First-principles data

When a substitutional lithium impurity at the indium site (LiIn) in InP (indium phosphide) (-2 charge state, T$_d$ symmetry) is calculated with RPBE at r2SCAN's lattice, the mean Li–P distance over 4 neighbors of the defect Li atom in a 64-site cell with one k-point is 2.413 angstrom.